DFT results

Q: What does MACE-MPA-0 (machine-learned potential) give for trigonal Al₈P₄As₃Sb [P3m1]?
A: The atomic volume is 22.7 Å³/atom.

Q: What does LDA give for cubic Ne [Im3̄m]?
A: The atomic volume is 13.8 Å³/atom.

Task: estimate the PBEsol+D3(BJ) result for Ca2Al2Se5 [P-3m1].
Answer: atomic volume 24.5 Å³/atom

Q: What does LDA give for orthorhombic Hg₃ZnTe₄ [Amm2]?
A: The atomic volume is 32.2 Å³/atom.